First-principles data

| Crystal | Symmetry | Method | Shear modulus G [GPa] | Modulus of elasticity [GPa] |
|---|---|---|---|---|
| Sc2Pd3Ga | P-3m1, #164 | r2SCAN | 17 | 49 |
| zinc selenogallate | P-42m, #111 | r2SCAN | 30 | 74 |
| Zr6ZnN | R-3, #148 | r2SCAN | 20 | 56 |
| LiSc3Ru2 | P4/mmm, #123 | r2SCAN | 36 | 90 |
| chromium(IV) oxide | Pnma, #62 | r2SCAN | 67 | 172 |
| BiSbO4 | Pnna | r2SCAN+rVV10 | 49 | 130 |
| CaCoTi(PO4)3 | R3c | r2SCAN | 56 | 147 |
| ZrIrCu | Imma, #74 | r2SCAN | 86 | 226 |
| MoGe2 | Pnma | PBEsol | 123 | 299 |
| lithium calcium germanate | I-42m, #121 | r2SCAN | 51 | 130 |
| CdZnTe2 | I-42d | r2SCAN | 19 | 50 |
| Sc5Se7 | P-1, #2 | r2SCAN+rVV10 | 42 | 103 |
| Na2Mg2O3 | P21/c | r2SCAN | 41 | 105 |
| Nb2Te2S | P21/m, #11 | r2SCAN+rVV10 | 40 | 100 |
| Cu7Zn4Sn | P-1 | r2SCAN | 34 | 93 |
| Nb2Cr2C3 | R-3m, #166 | r2SCAN+rVV10 | 61 | 166 |
| CoRu3 | P-6m2, #187 | r2SCAN | 161 | 408 |
| La2Sn5 | Cmmm, #65 | r2SCAN+rVV10 | 33 | 84 |
| Ba2SrUO6 | P21/c | r2SCAN | 41 | 108 |
| TiCuSi | Pnma, #62 | r2SCAN | 84 | 215 |
| tungsten monophosphide | P-6m2, #187 | r2SCAN | 156 | 388 |
| Pr2CuGa7 | P4mm, #99 | r2SCAN | 38 | 99 |
| TbMgNi | Cmcm, #63 | r2SCAN | 28 | 73 |
| Y3CoAl3 | Imm2, #44 | r2SCAN | 40 | 101 |